gaseous PtOCl, name: chlorooxoplatinum by CCSD(T)//ωB97X-D3(BJ) (remark: not checked against measurements; a ground state's spin is unsure) → ionisation energy (vertical) 10.63 eV, AIE 10.59 eV, EA (vertical) 2.94 eV, adiabatic electron affinity 3.52 eV